Computed values

Crystal  Space group  System  Method  Remark  Result  experiment
InGaZnO<sub>4</sub> in the amorphous phase  -  O atom (bonded to 1 In and 2 Ga; 3.40 Å from the defect) at interstitial H (charge +1; as a hydroxyl; nearest metals Ga at 2.4 Å, Ga at 2.7 Å, Zn at 2.7 Å, Ga at 2.8 Å and Ga at 3.2 Å)  r²SCAN  not checked against measurements; a learned potential made the glass; includes a lasting rearrangement of the glass; without the cell's charged background, about 0.2 eV higher per unit of positive charge; with the core hole its sign may differ  initial-state O 1s binding energy relative to the average for oxygen in the defect-free film 0.15 eV; change in the atom's initial-state O 1s binding energy on introducing the defect -0.39 eV  -
slab model of the tetragonal HfO<sub>2</sub> (112) surface (P42/nmc, free-standing, 7 cation layers)  -  indices defined for lattice constants 3.6, 3.6, 5.2 Å, nothing adsorbed  HSE06 on r2SCAN+rVV10 geometries  not checked against measurements; the film left that phase as it relaxed, and what it became depends on the search  surface excess energy per unit area relative to the parent crystal, averaged over both sides 1.513 J/m²; ΔE<sub>tot</sub> w.r.t. the bulk P21/c phase 645.3 meV per cation; absolute difference in E<sub>vac</sub> between the top and bottom surfaces 0.19 eV  -
gas-phase reaction SnCl(NH<sub>2</sub>)⁻ → SnCl⁻ + NH<sub>2</sub>  -  -  ωB97M-V//ωB97X-D3(BJ)  not checked against measurements  dissociation energy at 0 K 2.79 eV  -
amorphous HfO2 between TaN(001) electrodes with 4.8 more O per nm²  -  model's 27 Hf atoms bonded to seven O in the amorphous HfO2 in a stack  PBEsol on r2SCAN geometries  atoms' shifts narrowly missed their lab check; one small model of the interface; the stack has a lower, rebuilt form; the shift's zero is unsure by a few tenths of an eV; the frozen core made Hf's shifts 21% too large in test molecules  avg. initial-state Hf 4f BE shift vs. the mean BE in a-HfO<sub>2</sub>, 3–5.5 Å from the metal 0.07 eV; lowest Hf 4f binding energy shift in the initial-state approximation, relative to the average binding energy in amorphous HfO<sub>2</sub> at 3–5.5 Å from the metal -0.26 eV; highest Hf 4f binding energy shift in the initial-state approximation, relative to the average binding energy in amorphous HfO<sub>2</sub> at 3–5.5 Å from the metal 0.50 eV  -
gaseous Ca(OtBu)2  -  -  PBE0-D3(BJ)  -  coordination bond length Ca-O, central atom to ligand 2.024 angstrom; q(Ca) of the central atom, IAO 1.90 e; q(Ca) of the central atom from Bader analysis 1.63 e  -
gas-phase dissociation NHEt → NEt + H  -  parent molecule: ethylaminyl radical  ωB97M-V//ωB97X-D3(BJ)  not checked against measurements  ΔE<sub>diss</sub>(0 K) 3.63 eV  -
rutile SnO2  P42/mnm  averaged over directions  HSE06 (partly with r2SCAN force constants) + Boltzmann transport (3- and 4-phonon and isotope scattering)  not checked against measurements  phononic thermal conductivity k<sub>ph</sub> at 200 K 81.6 W/m-K; phononic thermal conductivity k<sub>ph</sub> at 300 K 47.7 W/m-K; phononic thermal conductivity k<sub>ph</sub> at 400 K 33.5 W/m-K; phononic thermal conductivity k<sub>ph</sub> at 600 K 21.0 W/m-K  thermal conductivity = 0.29 W/(cm K), or 29 W/(m K)
the aqueous reaction SiF(NHSiH3)3 + H3PO4 → SiH3(NH2) + SiF(NHSiH3)2(OP(O)(OH)2)  -  undissociated molecules at 1 mol/L in pure water, no explicit solvent  PBE0-D3(BJ)/SMD//B3LYP-D4  checked against only a few measurements  Δ<sub>r</sub>G(25 °C) -25.2 kJ mol⁻¹  -
nitrogen-on-oxygen substitutional defect in amorphous indium-gallium-zinc oxide (In:Ga:Zn molar ratio of 2:1:1)  -  O site, d(In–O) = 2.02, 2.06, 2.12 Å in the defect-free cell, E<sub>F</sub> = E<sub>CBM</sub>, chemical potentials from ½N<sub>2</sub> and ½O<sub>2</sub>  HSE06  a learned potential made the glass; not checked against measurements, and a related check on crystals missed; one site in one model  formation energy in charge state +1 5.13 eV; formation energy in charge state -1 4.20 eV  -
elemental ruthenium  P6<sub>3</sub>/mmc  F interstitial at the 1/3⟨11-20⟩(0001) edge dislocation, slip vector 1/3⟨11-20⟩, slip plane (0001), line sense along ⟨1-100⟩, linear defect density 1 per 9.3 Å  RPBE on PBEsol geometries  the same calculation in r2SCAN missed its lab check in other metals  binding energy to the dislocation (positive = attractive) 3.94 eV  -
an O vacancy holding two H in amorphous In-Ga-Zn oxide (In:Ga:Zn = 2:3:1)  -  mean over sites  HSE06  a learned potential made the glass; not checked against measurements  reaction energy per H for filling the vacancy from H<sub>2</sub> gas (negative = favorable), charge state 0 when empty and 0 when filled, Fermi level at the CBM 0.27 eV; reaction energy per H for filling the vacancy from H<sub>2</sub> gas (negative = favorable), charge state +2 when empty and 0 when filled, Fermi level at the CBM 0.09 eV  -
a-InZnO (In:Zn = 1:3)  -  Zn atom (bonded to 4 O; 3.73 Å from the defect) at an O vacancy (charge +2; the missing O was bonded to 1 In and 3 Zn; nearest metals In at 2.1 Å, Zn at 2.3 Å, Zn at 2.7 Å, Zn at 3.1 Å and Zn at 3.2 Å)  LAK on r2SCAN geometries  such values missed their lab check; a learned potential made the glass  electric quadrupole interaction constant C_Q(⁶⁷Zn) 26.3 MHz  -